{"formula": "gas-phase dissociation C2H5Br⁻ (in loosely held pieces) → CH2Br + CH3⁻", "case": "parent molecule: bromoethane", "xc": "ωB97M-V//ωB97X-D3(BJ)", "remark": "not checked against measurements", "dissociation energy at 0 K [eV]": 4.28}
{"formula": "the gas-phase dissociative ionization e⁻ + WSF → WF⁺ + S + 2 e⁻", "xc": "ωB97M-V//ωB97X-D3(BJ)", "remark": "not checked against measurements", "thermochemical threshold energy at 0 K [eV]": 13.56}
{"formula": "one H2 molecule on free-standing monolayer 1H-WSe2 with two Se vacancies, one in each face and as close as they can be", "xc": "HSE06-D3(BJ) on r2SCAN+rVV10 geometries", "remark": "r2SCAN+rVV10 missed its lab check on the few such cases measured; one such state, which may not be the lowest", "energy relative to the free gas (dissociated and chemisorbed) [eV]": -0.75}
{"formula": "gas-phase silylation Ni(CH2CHCH2)Cp + SiH4 → Ni(CH2CHCH2)(SiH3) + CpH", "xc": "ωB97M-V//ωB97X-D3(BJ)", "remark": "not checked against measurements", "reaction enthalpy at 298 K [kJ/mol]": 164.2, "Gibbs energy of reaction at 100 °C and 1 bar [kJ/mol]": 145.3, "Gibbs energy of reaction at 200 °C and 1 bar [kJ/mol]": 140.0, "Gibbs energy of reaction at 300 °C and 1 bar [kJ/mol]": 134.8, "Gibbs energy of reaction at 400 °C and 1 bar [kJ/mol]": 129.5}
{"formula": "gas-phase reaction Ir(allyl)(CO)2 → Ir(CO)2 + allyl", "xc": "a collision-limit estimate on ωB97M(2)//PBE0-D3(BJ)", "remark": "not checked against measurements; spin-orbit coupling is treated only roughly", "log10 of an upper bound on the high-pressure rate constant in s⁻¹ (200 °C)": -21.0, "log10 of an upper bound on the high-pressure rate constant in s⁻¹ (300 °C)": -14.0, "log10 of an upper bound on the high-pressure rate constant in s⁻¹ (400 °C)": -9.1}
{"formula": "Al0.83Sc0.17N with 8.33% cation-site La doping in the layered-hexagonal (h-BN-type) phase, layers held planar", "case": "stress-free, one quasi-random Al36Sc8La4N48 cell", "xc": "GGA-PBEsol", "remark": "not checked against measurements", "lattice constant a [Å]": 3.460, "lattice constant c [Å]": 4.327}
{"formula": "gaseous Mg(SMe)2⁺", "case": "doublet, cation of: bis(methanethiolato)magnesium", "xc": "ωB97X-D3(BJ)", "zero-point energy [eV]": 2.108}
{"formula": "nickel interstitial in amorphous SiO2", "case": "charge 0, mean over cells' lowest sites", "xc": "r²SCAN", "remark": "a learned potential made the glass", "Bader charge of Ni [e]": 0.31, "net spin moment [μB]": 0.5}
{"formula": "perovskite SrTiO3 with 1 La for Sr and 1 Al for Ti in 4 formula units", "case": "lowest arrangement found, (001) film clamped to the lattice of SrMoO3, space group P1", "xc": "DD-PBE0 on r2SCAN+rVV10 geometries", "remark": "not checked against measurements; for one orientation of the dopants", "calculated band gap [eV]": 3.73}
{"formula": "ScBr3 + AlH3 → ScHBr2 + AlH2Br (gas-phase ligand exchange)", "xc": "collision-limit rate theory on ωB97M-V//ωB97X-D3(BJ)", "remark": "not checked against measurements; no saddle was found, and the real rate may be far lower; the pair may be trapped as a complex", "log10 of an upper bound on the reaction probability per collision (100 °C, high-pressure limit)": -6.1, "log10 of an upper bound on the reaction probability per collision (200 °C, high-pressure limit)": -4.4, "log10 of an upper bound on the reaction probability per collision (300 °C, high-pressure limit)": -3.3, "log10 of an upper bound on the reaction probability per collision (400 °C, high-pressure limit)": -2.5}
{"formula": "H-terminated Si(100)-(2×1) (one H per dimer atom) vs. a-SiO2 (4.1 OH/nm²)", "case": "initial uptake of SiH3(NSi2H6) with no inhibitor, precursor at 10 Pa", "xc": "transition-state theory on optB88-vdW//r2SCAN+rVV10 (no better than guessing on published processes)", "remark": "r2SCAN+rVV10 missed its lab check on sticking probabilities; first steps on ideal surfaces, not a film's selectivity; one patch of a glass that a learned potential made; the slab has a lower form; this approach missed its lab check on selectivity", "log10 of the uptake rate on H-terminated Si over that on SiO2 (150 °C)": -17.0, "log10 of the uptake rate on H-terminated Si over that on SiO2 (250 °C)": -13.5, "log10 of the uptake rate on H-terminated Si over that on SiO2 (350 °C)": -11.1}
{"formula": "the reaction CH2C(N)CH2O* → CH2C(CH2)N* + O* on Cu(111)", "xc": "rev-vdW-DF2", "C-O distance in the transition state (breaking bond) [Å]": 2.22, "magnitude of the transition state's imaginary frequency (rigid slab) [cm-1]": 264, "net Bader charge on the adsorbate in the transition state [e]": -1.64, "zero-point correction to the forward barrier [eV]": -0.09}